Calculated properties

Crystal	Case	Theory	Remark	Result
a-InGaZnO4 (low density, 5.53 g/cc)	Ga atom (with a share of the trapped electrons; neighbours O at 1.86, 1.86 and 1.93 Å; nearest metal In at 2.65 Å; 1.8 Å from the defect) at an O vacancy (charge 0; the missing O was bonded to 2 In and 1 Ga; nearest metals Ga at 1.8 Å, In at 1.8 Å, In at 2.7 Å, Ga at 2.9 Å and Zn at 3.3 Å)	HSE06 on r2SCAN geometries	such values missed their lab check; a learned potential made the glass	⁷¹Ga quadrupolar coupling constant C_Q 12.6 MHz; quadrupolar asymmetry 0.53
glassy Ga2O3	Ga atom (bonded to 6 O at 1.89 to 2.14 Å), defect-free, melt-quenched sample 4	LAK on r2SCAN geometries	such values missed their lab check; a learned potential made the glass	⁷¹Ga quadrupolar coupling constant C_Q -17.3 MHz